Calculated properties

| crystal | symmetry | theory | calculated excess of the least direct gap over the band gap in TASK [eV] |
|---|---|---|---|
| AgNa₂Cl₃ | I4/mmm, no. 139 | TASK | 1.40 |
| PdAg₂Br₄ | P2₁/c, no. 14 | TASK | 0.03 |
| Li₂SiS₃ | Cmc2₁, no. 36 | TASK | 0.13 |
| MgB₂O₄ | P2₁/c, no. 14 | TASK | 0.33 |
| RaBa3Ta2O9 | P3 | TASK | 0.00 |
| KGaF3 | P-3m1 | TASK | 0.09 |